DFT results

Pb2AsVO6 [No. 123] was studied in HSE06 hybrid DFT, where its net moment equals 0.16 μB/atom.
CsS2 [I4/mmm] was studied in DFT (PBEsol), where its volume equals 33.1 Å³/atom.
melilite-type Sr2MgGe2O7 (uniaxially strained by +1% along [001]) was studied in r2SCAN meta-GGA, where its energy relative to the unstrained cell equals 0.418 meV/atom and its uniaxial stress, positive in tension equals 1.114 GPa.
In4AlN2As3 [No. 160] was studied in DFT (PBE), where its density of states within about 0.2 eV of the Fermi level equals 0.169 states/eV per atom.
Within DFT-LDA, zinc blende Si0.5Ge0.5 [No. 216] (+0.5% equibiaxial strain in (001)) is found to have a calculated band gap of 0.35 eV. As measured, Si0.5Ge0.5 (alloy, amorphous) has an optical gap of 1.43 eV (film, hydrogenated a-Si,Ge:H, about 50 at.% Ge, magnetron sputtered, Tauc plot).
ordered W0.5Mo0.5Se2 [No. 164] was studied in r²SCAN+rVV10 (remark: doubtful: it includes the strain energy of another functional's geometry), where its energy of formation equals -0.68 eV/atom.
Within HSE06 hybrid DFT, InAl3P2As2 [No. 6] (+0.8% equibiaxial strain in (001)) is found to have a calculated band gap of 1.79 eV.
Within MS2, TaTiSi4 [Amm2] (remark: doubtful: it includes the strain energy of another functional's geometry) is found to have an energy of formation of -0.28 eV/atom.
Within rev-vdW-DF2, MnI2 [C2/m] (-1.6% uniaxial strain along [010]) is found to have a net moment of 0.00 μB/atom.
MgSnO2 [No. 99] was studied in r²SCAN+D3(BJ), where its calculated band gap equals 1.76 eV.
Within DFT (PBE), KLaZr2O6 [No. 51] (-0.75% equibiaxial strain in (001)) (remark: doubtful) is found to have a hole mass (harmonic mean over directions) of 2.568 m_e.
ordered Ga0.25Sc0.75N [No. 47] was studied in PET-OMat-S (machine-learned potential), where its volume equals 11.2 Å³/atom.
Within MACE-MPA-0 (machine-learned potential), Ag2Co3 [No. 166] is found to have a lowest optical phonon at the zone centre (negative if imaginary) of 41.82 cm⁻¹.
Fe7Ni [No. 229] (uniaxially strained by +1.5% along [110]) was studied in DFT (PBE), where its density of states within about 0.2 eV of the Fermi level equals 0.962 states/eV per atom, its spin polarisation near the Fermi level equals -25.54 %, its largest spin moment on one atom equals 2.561 μB, its energy relative to the unstrained cell equals 1.509 meV/atom and its uniaxial stress, positive in tension equals 3.017 GPa.
Within SevenNet-l3i5 (machine-learned potential), θ-alumina [No. 12] (-3% equibiaxial strain in (001)) is found to have an energy relative to the unstrained cell of 20.06 meV/atom and a mean in-plane stress, positive in tension of -10.77 GPa.
Within DFT (PBEsol), TaWCr2P4 [No. 38] (at p = 3 GPa) is found to have a volume of 13.3 Å³/atom.